Simulation summary

reaction Si2H6* + Br* → SiH3SiH2* + HBr* on Si-terminated tetragonal MoSi2(112) / rev-vdW-DF2 (remark: not checked against measurements) / ΔEr (each adsorbed species calculated separately): 0.63 eV
bare Ru(0001) versus methylated amorphous SiO2 (a model of SiOCH), with 2.8 Si-CH3 and 1.4 OH per nm², initial uptake of bis(cyclopentadienyl)ruthenium after the inhibitor (dimethylamino)trimethylsilane (100 Pa; a layer with a one-molecule gap in each cell wherever it stays, which leaves SiOCH with none), precursor at 10 Pa / transition-state theory on r2SCAN+rVV10 (no better than guessing on published processes) (remark: this method missed its lab check on sticking probabilities; first steps on ideal surfaces, not a film's selectivity; one patch of a glass that a learned potential made; the slab may have a lower form; this approach missed its lab check on selectivity; uptake on Ru(0001) may be too high; uptake on SiOCH may be too low) / log10 of the uptake rate ratio of Ru(0001) to SiOCH at 150 °C: 23.9 / log10 of the uptake rate ratio of Ru(0001) to SiOCH at 250 °C: 19.2 / log10 of the uptake rate ratio of Ru(0001) to SiOCH at 350 °C: 16.1
TiSi2 (Cmcm), vacancy-mediated Si self-diffusion jump, diffusion step of 3.15 Å between Si sites, from 4c (closest atom Si, 2.38 Å away) to 4c (closest atom Si, 2.51 Å away), displacement 0, -0.19, 0.5 in lattice coordinates / DFT-r2SCAN (remark: not checked against measurements) / energy barrier Eb: 1.58 eV / reverse migration barrier: 1.89 eV
clean ruthenium (0001) surface, bis(2,4-dimethylpentadienyl)ruthenium adsorbed on a full inhibitor layer of acetic acid (bound by AcOH → C2H3O2* + ½ H2; 7.6 per nm²), 10 Pa gas pressure, 1.57 nm² cell / transition-state theory on r2SCAN+rVV10 (remark: not checked against measurements; with estimated vibrations) / log10 of the equilibrium site occupancy (fraction of sites) by the intact molecule at 250 °C, neglecting reactions: -10.8
diamond cubic Si (Fd-3m), Sn on Si's site next to interstitial N, charge +1, Cs symmetry / RPBE at r2SCAN's lattice (remark: the structure may be metastable in r2SCAN) / N–Si separation averaged over 3 neighbours of the defect's nitrogen atom (64-site supercell, single-k-point sampling): 1.749 Å
Hf(OiPr)4 adsorbed on bare Mo(110), associative (non-dissociative) adsorption at 0.65 nm⁻² / vdW-DF2 / shortest Hf-Mo bond length between adsorbate and surface: 2.95 Å
clean RuAl(110) surface, surface Ru atom (bonded to H, 6 Al and 4 Ru; 0.1 Å above the adsorbate-free surface's top heavy atom; one of 2 alike) beside adsorbed atomic H, surface coverage 1.00 nm⁻² / r2SCAN ΔSCF on r2SCAN+rVV10 geometries (remark: its lab check passed, but had no case like this) / Ru 3d5/2 relative binding energy (substrate line set to zero): -0.04 eV / ΔBE_initial(Ru 3d5/2) vs. substrate peak: 0.07 eV / ΔBE_final(Ru 3d5/2) vs. substrate peak: -0.11 eV
clean α-Al2O3(0001) surface, ordered monolayer of the phosphonic acid C6H6F9O3P (R-PO(OH)2 → RPO3H* + H*, R = 1H,1H,2H,2H-perfluorohexyl, H* on a surface anion), 2.04 molecules/nm², 2 per cell / rev-vdW-DF2 (remark: protons moved, so the layer isn't quite the equation's product; includes a rearrangement of the surface) / total number of gauche linkages in the tails: 0 per cell / average number of molecule–surface bonds: 3 per molecule / average O(molecule)–Al(surface) bond distance: 1.84 Å
the gas-phase reaction NbF5(C2H4) → NbF5 + C2H4 / PBE0-D3(BJ) (remark: not checked against measurements) / bond strength as the dissociation enthalpy at T = 298 K: 31.4 kJ/mol / reaction entropy ΔSr (298 K, 1 bar): 137 J/(mol K)
Si0.75Ge0.25 (001) 2x1, clean, fully strained to Si, in-plane strain −1.0%, reaction SiH2Cl2(g) → SiHCl2* + H* (dissociative adsorption) at the two atoms of one dimer (bare Si and bare Si), cell cross-section 2.36 nm² parallel to the surface / RPBE//r2SCAN+rVV10 (remark: not checked against measurements; one random arrangement of the alloy) / E_ads of the unreacted molecule (negative = bound): 0.27 eV / energy of reaction, from isolated reactants to product: -1.50 eV
InP, Ga_P, net magnetization 2 μB (q = 0), 1 μB (q = -1) / HISS + one-dimensional multiphonon theory with HSE06 coupling (remark: the spin is unsure; the carrier changes its orbital on the way; from an extrapolated curve; other routes probably dominate; such values missed their lab check badly, and real capture can be far faster) / direct NMP hole capture cross section, 300 K, charge state -1: 6.3e-20 cm²
amorphous In-Zn oxide (In:Zn = 2:1), O atom (bonded to 4 In at 2.14 to 2.33 Å), defect-free, quenched sample 2 / DFT-r2SCAN (remark: such values missed their lab check; a learned potential made the glass) / electric quadrupole coupling constant C_Q of the O-17 nucleus: 1.29 MHz / η (EFG): 0.86
amorphous In-Ga-Zn oxide (In:Ga:Zn = 1:2:1), Ga atom (bonded to 5 O; 3.94 Å from the defect) at interstitial H (charge -1; as H on metal; nearest metals Zn at 1.7 Å, In at 2.0 Å, In at 2.6 Å, Zn at 3.0 Å and Ga at 3.1 Å) / HSE06 on r2SCAN geometries (remark: such values missed their lab check; a learned potential made the glass; usually not the lowest form at this charge) / C_Q (e²qQ/h) of ⁷¹Ga: -25.5 MHz
gas-phase dissociative electron attachment e⁻ + SiF4(PMe3) → SiF3(PMe3)⁻ (as loosely held pieces) + F / B2GP-PLYP-D3(BJ)//ωB97X-D3(BJ) (remark: not checked against measurements) / Eth (thermochemical, 0 K): 4.47 eV
vitreous MgSiO3, reaction Si-O + NH3 → Si-NH2 + H-O of one molecule with one Si-O bond, attack on Si in one SiO4 unit, breaking a representative 1.61 Å bond to O with 1 Si and 3 Mg neighbors at 82°, 99° and 113° to that bond / PBE0-D3(BJ) on r2SCAN+rVV10 geometries (remark: barely checked against measurements; a learned potential made the glass; other bonds change too; probably about 0.2 eV too low, to judge by coupled cluster on molecules; the search is unsure in glasses with a metal; the attacked bond doesn't fully break) / E(TS) − E(free molecule) − E(empty glass): 2.38 eV
surface reaction CH2N_ads → CH2_ads + N_ads on single-crystal Ni(111) / harmonic transition-state theory on r2SCAN+rVV10//rev-vdW-DF2 (remark: the same calculation in rev-vdW-DF2 missed its lab check on barriers) / log10(kf/s⁻¹) at 200 °C: -2.8 / log10(kf/s⁻¹) at 300 °C: 0.0 / log10(kf/s⁻¹) at 400 °C: 1.9 / log10 of the reverse rate coefficient in s⁻¹ per surface site at 300 °C, for unit coverages of the reacting species: 3.2
bare Cu(111) surface relative to amorphous HfO2 with 6.7 OH nm⁻², initial uptake of methoxo(methyl)bis(methylcyclopentadienyl)hafnium after the inhibitor acetylacetone (enol) (100 Pa; a layer with a one-molecule gap in each cell wherever it stays), precursor partial pressure 10 Pa / transition-state theory on rev-vdW-DF2//r2SCAN+rVV10 (no better than guessing on published processes) (remark: this method missed its lab check on sticking probabilities; first steps on ideal surfaces, not a film's selectivity; one patch of a glass that a learned potential made; the limits are for a further step that takes 1 s or no time; this approach missed its lab check on selectivity; uptake on Cu(111) is rough; uptake on HfO2 is rough) / lower bound on log10(r_uptake on Cu(111) / r_uptake on HfO2) at 150 °C: 11.4 / lower bound on log10(r_uptake on Cu(111) / r_uptake on HfO2) at 250 °C: 9.5 / upper limit of log10 of the uptake rate on Cu(111) over that on HfO2 at 150 °C: 19.6 / upper limit of log10 of the uptake rate on Cu(111) over that on HfO2 at 250 °C: 16.1
fluorinated (-111) facet of m-HfO2 carrying 18.3 F per square nanometre, top Hf atom (originally bonded to already come out onto the surface, 6.3 Å from its site, and has 6 F) carrying 1 Me2amd (the surface has 1 F fewer; Me2amd = N,N'-dimethylacetamidinate), reconstructed surface, 1.31 nm² cell / r2SCAN+rVV10 (remark: the surface has many rebuilt forms, and lower ones may exist; the surface is metastable, as it has a lower form) / Bader charge of the Hf atom: 2.75 e / sum of the Bader charges of the ligands: -0.42 e / outward displacement of the Hf atom: -0.64 Å / minimum Hf-surface bond length: 2.14 Å / remaining back-bond count of the Hf atom to the surface: 4
wurtzite BeO (P63mc), Mg_i / DFT-r2SCAN (remark: this charge state isn't settled) / r_min(Mg–O), charge state q = -4: 1.85 Å
reaction PH2Cl⁺(g) → PHCl(g) + H⁺(g) / ωB97M-V//ωB97X-D3(BJ) (remark: not checked against measurements) / dissociation energy at 0 K: 7.06 eV
polar orthorhombic (Pca21) ZrO2 with Ba on 3.12% of the cation sites and compensating vacancies on 1.56% of the O sites, (111) film, biaxial strain ε = +1%, one quasi-random cation arrangement in a Zr31BaO63 cell / r2SCAN+rVV10 / mean qB(Ba): 1.53 e / mean qB(Zr): 2.68 e / mean qB(O): -1.35 e
isolated system of one neutral arsenic atom and one neutral zirconium atom, state: lowest found, energy reference: free atoms / scalar-relativistic r2SCAN (remark: not checked against measurements; r2SCAN's free Zr atom has a configuration that isn't the lowest in CCSD(T)) / pair interaction energy at an interatomic distance of 1.6 Å: 10.66 eV / pair interaction energy at an interatomic distance of 1.8 Å: 2.040 eV / pair interaction energy at an interatomic distance of 2 Å: -1.852 eV / pair interaction energy at an interatomic distance of 2.2 Å: -3.132 eV
the reaction CH3C(N)(O)N* → CH3C(N)N* + O* on Cu(111) / r2SCAN+rVV10//rev-vdW-DF2 (remark: not checked against measurements) / ΔEr (each adsorbed species calculated separately): -1.42 eV
W native oxide, modeled as a-WO3 with 4.1 OH/nm², reaction Ru(tmm)(CO)3 → Ru(tmm)(CO)2* + CO (Ru(tmm)(CO)3 = tricarbonyl(trimethylenemethane)ruthenium) at a full inhibitor layer of (dimethylamino)trimethylsilane (bound by SiMe3(NMe2) + H* → SiC3H9* + C2H7N; 2.7 per nm²), less one molecule per cell,, 10 Pa gas pressure, 1.46 nm² cell / transition-state theory on rev-vdW-DF2//r2SCAN+rVV10 (remark: not checked against measurements; an unconfirmed saddle; one patch of a glass that a learned potential made; with estimated vibrations) / activation energy for reaction out of the adsorbed state from the Arrhenius equation at 250 °C: 1.71 eV / log10 of the surface reaction rate constant relative to the adsorbed state, k in s⁻¹, T = 250 °C: -2.6 / log10(k_−1/s⁻¹) for the reverse step at 250 °C: 10.3 / log10 of the probability of reaction per gas-surface collision at 250 °C: -15.1
otherwise hydrogen-covered germanium (110) surface, reaction SiH2Cl* → SiH* + HCl(g) (elimination from an adsorbed fragment; the group's Cl leaves with one of its own H atoms) at two bonded surface atoms (Ge-SiH2Cl and Ge-H), cell cross-section 1.36 nm² parallel to the surface / transition-state theory on ωB97M-V//r2SCAN+rVV10 (remark: not checked against measurements; the products lie above the transition state) / base-10 logarithm of the barrier-crossing rate constant in s⁻¹ at 300 °C: -14.1 / base-10 logarithm of the barrier-crossing rate constant in s⁻¹ at 400 °C: -10.0 / base-10 logarithm of the barrier-crossing rate constant in s⁻¹ at 500 °C: -7.0
5-coordinated surface site of ScF3 (100), reaction Sc(acac)* + F* + Sn(acac)2(g) → Sc(acac)2* + SnF(acac)(g) at a top Sc atom (originally bonded to 5 F), simulation cell with a 1.62 nm² cross-section parallel to the surface / rev-vdW-DF2//r2SCAN+rVV10 (remark: not checked against measurements; a state may be metastable; crowded by its periodic images) / ΔE of ligand uptake: 0.31 eV
monoclinic HfO2 (P21/c), Br_O, on O bonded to 3 Hf at 2.08 Å on average, magnetization 1 μB per cell at charge 0 and 0 μB per cell at charge -1 / DFT-HSE06 (remark: such values missed their lab check) / relaxation energy in charge state 0, from the equilibrium geometry of charge state -1: 0.68 eV / dimensionless Huang–Rhys coupling constant S for the defect relaxing in charge state 0 from its charge -1 geometry: 16 / ħΩ (charge 0, 0/-1 configuration coordinate): 30 meV / relaxation energy in charge state -1, from the equilibrium geometry of charge state 0: 0.54 eV / dimensionless Huang–Rhys coupling constant S for the defect relaxing in charge state -1 from its charge 0 geometry: 13 / ħΩ (charge -1, 0/-1 configuration coordinate): 28 meV
MoO2Br2 (Cc) / r2SCAN+rVV10//rev-vdW-DF2 (remark: has imaginary modes; on a k-mesh that can miss the band edges) / calculated electronic band gap: 1.4 eV
aqueous hydrolysis of the germanium model compound Ge(GeH3)2F-GeH3 at the Ge-Ge bond, model with 3 extra explicit waters, reacting directly in pure water without forming an adduct / PBE0-D3(BJ)/SMD//B3LYP-D4 (remark: this method missed its lab check; the change with temperature is unreliable; a lower path may exist; ωB97M-V's barriers for Ge and SiGe are far above those from measured etch rates) / log10(k_Eyring/s⁻¹) per bond at 80 °C in pure water: -10.5 / log10(k_Eyring/s⁻¹) per bond at 160 °C in pure water: -7.6
the gas-phase dissociation GeCl3(acac) → GeCl3 + acac, acac: acetylacetonato / PBE0-D3(BJ)//ωB97X-D3(BJ) (remark: not checked against measurements) / bond dissociation energy D_0: 2.86 eV
bixbyite In2O3, Zn_In, charge 0, spin 1/2, on the In site with 6 O at a mean 2.19 Å, about C2 symmetry, nucleus: O with 1 Zn at 2.10 Å and 3 In at 2.22 to 2.42 Å, with the most spin, mean of 2 alike / DFT-HSE06 (remark: a lower, rearranged state exists) / p-projected spin magnetization within the atom's PAW sphere: 0.383 electrons
m-ZrO2, Fe_Zr, charge 0, spin 2, about C1 symmetry, nucleus: O with 1 Fe at 2.02 Å and 3 Zr at 2.19 to 2.54 Å, 2.02 Å from the atom with the most spin / DD-PBE0 on HSE06 geometries (remark: the ground state is unsure) / ¹⁷O Fermi contact term: -4.73 MHz / anisotropic ¹⁷O hyperfine coupling constant b (A∥ = a + 2b): 1.71 MHz / electric quadrupole interaction constant eQV_zz/h of O-17: -4.24 MHz / N↑ − N↓ in the atom's Voronoi cell: 0.017 electrons